Simulation summary

free-standing monolayer 1H-MoS2 with one Re_Mo substitutional defect and one adsorbed Y atom, adsorption site, 81-atom periodic sheet by r2SCAN+rVV10 → highest occupied eigenvalue aligned to the electrostatic vacuum potential on the atom's side -4.26 eV, LUMO energy referenced to vacuum at the atom-bearing face -3.67 eV
one Nb atom on free-standing monolayer h-BN with a 21.8° tilt boundary of pentagons and heptagons, with N-N bonds, where it lands from above, in a periodic sheet of 96 atoms by HSE06+rVV10 on r2SCAN+rVV10 geometries (remark: the cell has a second, opposite boundary) → highest occupied eigenvalue aligned to the electrostatic vacuum potential on the atom's side -4.08 eV, LUMO energy referenced to vacuum at the atom-bearing face -1.84 eV